reaction Ru(CH3C(CH2)C(CH2)CH2)(CO)3* → Ru(CO)3* + CH3C(CH2)C(CH2)CH2* on Ru/Si-terminated CsCl-type RuSi(110) by rev-vdW-DF2 -> Ru-C distance in the transition state (breaking bond) 2.42 Å, magnitude of the transition state's imaginary frequency (rigid slab) 45 cm-1, net Bader charge on the adsorbate in the transition state -0.56 e, zero-point correction to the forward barrier -0.03 eV
Ru(CH3)(CO)* dissociation into Ru(CH3)* and CO* on Ru(0001) by rev-vdW-DF2 -> Ru-C distance in the transition state (breaking bond) 2.96 Å, magnitude of the transition state's imaginary frequency (rigid slab) 71 cm-1, net Bader charge on the adsorbate in the transition state -0.29 e, zero-point correction to the forward barrier -0.02 eV
reaction Ru(C2H5)Cl3* + H* → RuCl3* + C2H6* on Al-terminated RuAl(100) by rev-vdW-DF2 -> Ru-C distance in the transition state (breaking bond) 2.33 Å, C-H distance in the transition state (forming bond) 1.36 Å, magnitude of the transition state's imaginary frequency (rigid slab) 591 cm-1, net Bader charge on the adsorbate in the transition state -2.62 e, zero-point correction to the forward barrier 0.04 eV